DFT results

When Mo2STe3 in P3m1 (P3m1 order with 22% unlike pairs) is calculated with rev-vdW-DF2, the a is 3.447 Å, the length of lattice vector c is 13.69 Å, the mass per unit volume is 7.155 g/cm³ and the average distance from each atom to its closest neighbor is 2.634 Å.
We ran Tersoff (force field) on SiGe3 in P-4m2 (+3.6% biaxial strain in the (001) plane) and found that its mean atomic volume is 22.9 Å³ per atom.
We ran PBEsol on TaNb2P3 in Cm and found that its minimum distance from Ta to its nearest neighbors is 2.514 Å and its longest Ta–neighbour distance in the first coordination sphere is 2.526 Å.
When Li8PbO6 in R-3 (+1.6% uniaxial strain along [0001]) is calculated with PBEsol, the average transverse strain is -0.348 %.